Cr1 V2 W1 in Fm-3m, no. 225
functional: DFT-r2SCAN
bulk modulus B: 166 GPa